[PBEsol, Reuss's bound at 300 K] ZrSiO4 (I41/amd, tetragonal): PBEsol Reuss bulk modulus KR at 300 K = 211.4 GPa [experimental value: bulk modulus = 227 GPa (zircon, single crystal, 298 K, assumed K' of 6.5; data considered anomalous, high-pressure X-ray diffraction)]